Simulation summary

trigonal MoNbS3Se (P3m1, #156), at 1.5 gigapascals
functional: GFN1-xTB (tight binding)
density of states N(E) averaged over approximately EF ± 0.2 eV: 0.773 states/eV per atom

monoclinic WGeSiO6 (P2, #3), (010) biaxial strain, ε∥ = +1.6%, ε⊥ = 0
functional: rev-vdW-DF2
average nearest-neighbor distance ⟨dNN⟩: 1.697 Å
smallest first-neighbour distance of silicon: 1.599 Å
longest center-to-vertex distance in the Si coordination polyhedron: 1.683 Å